Simulation summary

Formula  Symmetry  Case  Method  Remark  Result
CdIn2O4  I41/amd  Nb substituting for In, 1 in 8  PBEsol+DMFT  -  maximum dynamically screened moment of a d shell in the paramagnetic state 0.949 μ_B; instantaneous d-shell moment (maximum over sites) 1.516 μ_B
galena (PbS)  Fm-3m, cubic  Au_Pb, 1 out of 16  r2SCAN+rVV10  doubtful  substitutional energy 2.1 eV